* TbIrGa in Pnma: r2SCAN shear elastic modulus 34 GPa, E 94 GPa
* Cd in P63/mmc: r2SCAN+rVV10 shear elastic modulus 19 GPa, E 51 GPa [experiment: Cd (hcp, P63/mmc): Young's modulus = 50 GPa; Cd (hexagonal, P63/mmc): shear modulus = 24 GPa]
* K2Pt3S4 in Fmmm: r2SCAN shear elastic modulus 10 GPa, E 26 GPa
* Cs6CdCl8 in Fm-3m: r2SCAN+rVV10 shear elastic modulus 7 GPa, E 18 GPa
* nickel stannate in R3c: r2SCAN+U shear elastic modulus 93 GPa, E 241 GPa
* InAlSiS4 in I222: PBEsol shear elastic modulus 14 GPa, E 35 GPa
* Ti4Ta2O13 in C2/m: r2SCAN shear elastic modulus 66 GPa, E 178 GPa
* Ca2Be(SO4)F4 in Amm2: r2SCAN+rVV10 shear elastic modulus 33 GPa, E 86 GPa
* schafarzikite-type MnSb2O4: r2SCAN+U shear elastic modulus 17 GPa, E 46 GPa
* antiperovskite Ni3ZnC: r2SCAN shear elastic modulus 62 GPa, E 169 GPa
* Ti2Ru2Rh2Al3 in I4/mmm: r2SCAN shear elastic modulus 86 GPa, E 227 GPa
* Lu3BiS6 in Ia-3: r2SCAN shear elastic modulus 28 GPa, E 75 GPa
* Mg4RuO5 in C2/m: r2SCAN shear elastic modulus 113 GPa, E 281 GPa
* scandium monoselenide in P63/mmc: r2SCAN shear elastic modulus 53 GPa, E 131 GPa
* HfTiN2 in P63/mmc: r2SCAN shear elastic modulus 188 GPa, E 456 GPa
* Mn2FeGa3 in P4/mmm: r2SCAN shear elastic modulus 64 GPa, E 162 GPa